Computed values

1. V$_{54}$N (space group P4/mmm), ISPIN = 1: DFT-r2SCAN mass density 6.36 g cm⁻³, E$_{coh}$ 4.73 eV per atom, total DOS at the Fermi energy 1.526 per eV per atom
2. (001) ordered V$_5$Ge$_{1.5}$Si$_{1.5}$ surface (space group Fmm2): DFT-r2SCAN (remark: on the first side of (001), next to Ge and V) r2SCAN dissociative adsorption energy of H$_2$ (adjacent fragments) -0.79 eV
3. La8Cu7AsO24 (space group Pm-3m): r2SCAN+U net magnetic moment μ 0.0 μB/atom
4. Cu$_5$Zn$_4$Te$_3$O$_{18}$ (space group C2/c): DFT-r2SCAN bulk elastic modulus 135 GPa
5. CaGa$_2$B$_2$O$_7$ (space group Cmcm): DFT-r2SCAN V/N 11 Å³ per atom
6. Ba$_2$Y$_2$O$_5$ (space group C2/m), Rb dopant on a Ba site: the study of a defect (r2SCAN, against HSE06's band edges, with one trapped carrier's self-interaction removed) defect formation energy (DFE) with E$_F$ at the center of the band gap, under defect-favoring growth conditions -0.40 eV
7. (11-20) NiAs-type PdSb surface: DFT-r2SCAN electron work function 4.8 eV
8. BiAlSe$_3$ (space group Ama2): HSE06+D3 calculated band-gap energy 2.1 eV
9. Sc$_2$NiAl$_8$ (space group P4/mmm), O in an interstitial position: DFT-r2SCAN binding energy of an extra oxygen atom to the host lattice 3.25 eV, partial atomic volume of a single added O atom 9.9 Å³, M$_{tot}$(host cell + one O atom) − M$_{tot}$(host cell) 0.00 Bohr magnetons
10. Hf$_3$TaAl$_2$C$_2$ (space group P3m1): DFT-r2SCAN shear modulus of elasticity 119 GPa, Young's modulus 286 GPa
11. HfTeSe$_4$ (space group P2/m): r2SCAN+rVV10 calculated E$_g$^dir 0.95 eV
12. MgHg$_2$CdTe$_4$ (space group I-42m): DFT-r2SCAN shear modulus of elasticity 14 GPa, Young's modulus 37 GPa
13. (103) TiPd$_2$Al$_3$ surface (space group P4/mmm): DFT-r2SCAN surface energy γ 1.5 J/m^2
14. COF$_2$ (space group P-42$_1$m): DFT-HSE06 calculated E$_g$^dir 8.81 eV
15. Dy$_2$MgTiO$_6$ (space group P2$_1$/c): DFT-r2SCAN bulk elastic modulus 182 GPa
16. BaNi2P2 (space group I4/mmm), (103) surface, no spin: DFT-r2SCAN electron work function 3.5 eV